First-principles data

## Fr2 O5 Pu1 in P4/mmm, #123
HSE06 results
calculated band gap E_g: 2.20 eV

## Cr1 In1 Te2 in P3̄m1, #164
HSE06 results
calculated band gap E_g: 0.00 eV